First-principles data

Crystal  Space group  System  Method  Remark  DOS near E_F (about ±0.4 eV) [states/eV per atom]
ZrCo6SiGe5  P6mm  (0001) in-plane biaxial strain of +3%, no out-of-plane cell relaxation  LAK  doubtful: the average over energy may be far from the value at the Fermi level itself, and can even change the other way  0.536
Ti-Nb-Co-Al compound Ti2NbCo4Al5  Pm  -  rVV10  -  0.795